DFT results

Within rev-vdW-DF2, C absorbed interstitially beneath the Ni-terminated (100) surface of δ-phase Ni<sub>2</sub>Si (lattice setting b < a < c, 1.9 × 10¹⁴ C atoms/cm², most stable site at depth 2.15–4.3 Å) (remark: this method missed its lab check on pure metals) is found to have an energy relative to C on the surface of 1.19 eV.